DFT results

formula  symmetry  system  functional  remark  result
RuO2  P42/mnm  He trapped at a vacancy of Ru, He next to 6 O  r2SCAN  run without spin, though r2SCAN would give the crystal moments; rough, from a coarse k-mesh  relaxation volume 3.1 Å³
perovskite CaTiO3 doped with Bi and K on the Ca site (1 and 1 per 8 formula units, respectively)  -  lowest-energy arrangement found, fully relaxed cell, space group Pmm2, pseudocubic a ≤ b ≤ c, monodomain at 0 K, strain held fixed  r2SCAN+rVV10 with PBEsol's Born charges and ε∞  this method missed its lab check; the perovskite cell's tilts and polarity may come from its cation order; functionals give different space groups; the cell is polar, so this may be a frozen ferroelectric's response; r2SCAN+rVV10 overestimates undoped CaTiO3's permittivity  large-signal permittivity along b over ±1 MV/cm 209; b-axis polarization induced by an electric field of 1 MV/cm 18.43 μC/cm2; dielectric energy density at an applied field of 1 MV/cm in the b direction 6.89 J/cm³
non-crystalline In-Ga oxide of metal composition In:Ga = 3:1  -  O atom (bonded to 1 In and 2 Ga; to 3 In and 1 Ga without the defect; 1.88 Å from the defect) at an O vacancy (charge +2; the missing O was bonded to 2 In and 2 Ga; nearest metals Ga at 2.0 Å, Ga at 2.1 Å, In at 2.6 Å, In at 2.7 Å and In at 3.6 Å)  HSE06 on r2SCAN geometries  such values missed their lab check; a learned potential made the glass  electric quadrupole coupling constant C_Q of the O-17 nucleus 6.15 MHz
non-crystalline Ga-Zn oxide of metal composition Ga:Zn = 1:1  -  Zn atom (bonded to 4 O; 3.91 Å from the defect) at interstitial H (charge -1; as H on metal; nearest metals Zn at 1.6 Å, Zn at 1.6 Å, Ga at 2.7 Å, Ga at 3.0 Å and Ga at 3.4 Å)  HSE06 on r2SCAN geometries  such values missed their lab check; a learned potential made the glass; usually not the lowest form at this charge; includes a lasting rearrangement of the glass  C_Q(⁶⁷Zn) 12.7 MHz
Pca2₁ ZrO2 with Ge on 6.25% and Ti on 6.25% of the cation sites  -  σ = 0, Zr28Ge2Ti2O64 SQS (one configuration), lowest path found for P reversal of 32 f.u., no constraint on the path  PBEsol  not checked against measurements; the polar phase is strongly distorted; the path passes a structure below both polar states  ferroelectric switching barrier 2.8 meV per formula unit
non-crystalline In-Ga oxide of metal composition In:Ga = 1:5  -  O atom (bonded to 3 Ga; 2.93 Å from the defect) at an O vacancy holding one H (charge -1; as H on metal; the missing O was bonded to 1 In and 2 Ga; nearest metals Ga at 1.6 Å, Ga at 2.0 Å, In at 2.2 Å, Ga at 3.3 Å and Ga at 3.3 Å)  r2SCAN  not checked against measurements; a learned potential made the glass; metals trap two of the electrons, and in HSE06 such forms are almost never as stable as charge +1; without the cell's charged background, about 0.2 eV higher per unit of positive charge; with the core hole its sign may differ  ΔE_B(O 1s, initial state) with respect to the pristine-film O average 0.12 eV; initial-state O 1s core-level binding energy shift relative to the same atom in the defect-free structure 0.05 eV
monoclinic (P21/c) Hf0.25Zr0.75O2 with Al on 12.5% of the cation sites and compensating vacancies on 3.12% of the O sites  -  stress-free, one quasi-random Zr21Hf7Al4O62 cell  r2SCAN+rVV10  -  mass density 6.572 g/cc; effective frequency of the polar lattice vibrations 344 cm-1
baddeleyite-type hafnium oxide  -  (Ti_Hf + Sn_Hf) complex, charge +1, spin 1/2, about C1 symmetry, nucleus: O with 1 Ti at 1.89 Å and 2 Hf at 2.16 to 2.21 Å, 2.58 Å from the atom with the most spin  PBEsol on HSE06 geometries  -  ¹⁷O hyperfine coupling (A_xx + A_yy + A_zz)/3 -9.34 MHz; axial component of the ¹⁷O hyperfine tensor, (A∥ − A_iso)/2 -17.9 MHz; eQV_zz/h at the ¹⁷O nucleus -1.81 MHz; Voronoi spin population of the atom 0.117 electrons
HZO (HfZrO4)  Pc  (Y_Hf + F_O) complex, polar orthorhombic phase, Hf and Zr in alternate (001) planes, charge -1, spin 1/2, on the O site with 1 Hf and 2 Zr at a mean 2.11 Å, about C1 symmetry, nucleus: Zr with 6 O at 2.11 to 2.39 Å and 1 F at 2.18 Å, with the most spin  DD-PBE0 on HSE06 geometries  this charge is never the stable one  Voronoi spin population of the atom 0.425 electrons
clean GaAs(110) under −1.5% biaxial strain  -  reaction AsH3(g) → AsH2* + H* (dissociative adsorption; AsH2 goes to the Ga atom and H to the As atom) at two bonded surface atoms (bare Ga and bare As), cell cross-section 1.31 nm² parallel to the surface  rev-vdW-DF2//r2SCAN+rVV10  not checked against measurements  pre-reaction adsorption energy, negative when bound -0.50 eV; energy of the product relative to the separated reactants -0.07 eV; E(product, best site found) − E(separated reactants) -0.58 eV
OsAl  Pm-3m  unsupported (111) film with a thickness of 1.12 nm, made, 13-atomic-layer slab, Al termination on both surfaces, 300 K, current ∥ [10-1]  PBEsol on rescaled r2SCAN geometries  not checked against measurements  G_ball/W 11.5 G₀/nm; G_ballistic/A 0.793 ×10¹⁵ S/m²; ballistic conductance per unit area relative to bulk 0.579; relative conductivity σ/σ_bulk (constant-τ approximation, same τ for both) 0.290
intermediate in the gas-phase ligand-exchange reaction TaBr5 + Al(N(CH3)2)3 → Ta(N(CH3)2)Br4 + Al(N(CH3)2)2Br  -  singlet spin state, old bonds retained alongside the new  r2SCAN-D4//ωB97X-D3(BJ)  not checked against measurements  H_rel (298 K, separated reactants as zero) -121.9 kJ/mol